Simulation summary

Task: estimate the rev-vdW-DF2//r2SCAN+rVV10 result for MoCl5 adsorbed on a full inhibitor layer of acetic acid (bound by AcOH + OH* → C2H3O2* + H2O; 3.4 per nm²), less one molecule per cell, on amorphous SiO2 with 4.1 OH per nm² (1.45 nm² cell) (remark: not checked against measurements; one patch of a glass that a learned potential made; the slab has a lower form).
Answer: molecular adsorption energy (negative if bound) -0.94 eV